Crystal, Symmetry, Method, Remark, Incompressibility [GPa]
chalcopyrite silver aluminium telluride, -, DFT-r2SCAN, -, 47
Ba4Sr2AlGaO2, #139, DFT-PBEsol, -, 38
Pd5Pt7Al4, #38, EAM (force field), doubtful, 224
Nb4CuGaC2, #187, MACE-MPA-0 (machine-learned potential), -, 153
Zr2RuZn, P4/mmm, DFT-PBEsol, -, 149
InGa3As2Sb2, #42, PET-MAD-S 1.6 (machine-learned potential), -, 53
Sc2ZrNiCu2Al2Ga, #38, DFT-PBEsol, -, 120
Sn3Cu2Ag, #167, DFT-PBEsol, -, 86
SnPbSi4Ge6, #5, DFT-r2SCAN, -, 70
Sr2RuGa3, #194, DFT-PBEsol, -, 60
Sr4Cu4Bi3Sb, #44, DFT-PBEsol, -, 49
Pt4Ag2Se3S3, #156, SOGGA, -, 74